Calculations on the adsorbed product of the step O-Si(nPr)(OMe)2* + H2O → O-Si(nPr)(OH)(OMe)* + MeOH (earlier: Si(nPr)(OMe)3 binds at O-H and loses OMe as MeOH) on a-SiO2 with OH coverage of 4.1 nm⁻² (coverage 0.69 per nm²) with r2SCAN on r2SCAN+rVV10 geometries (remark: one small patch, and a learned potential made the glass; the surface is metastable, as it has a lower form; the product may have lower forms) yield a shift of the vacuum level by the adsorbate (relative to the adsorbate-free surface) of -0.04 eV.